pristine NiSi(010) in the Pnma setting with b as the smallest lattice parameter, C atom (bonded to 2 C and O, and to Si of the surface) of intact adsorbed acetylacetone (enol), θ = 0.89 nm⁻²
functional: r²SCAN+rVV10
remark: the thin slab distorts; the surface is metastable, as it has a lower form
bonded C–C distance: 1.51 angstrom
carbon–oxygen bond length: 1.52 angstrom
d(C–Si_surf): 1.97 angstrom
vertical offset Δz from the highest non-H atom of the pre-adsorption surface: 1.7 angstrom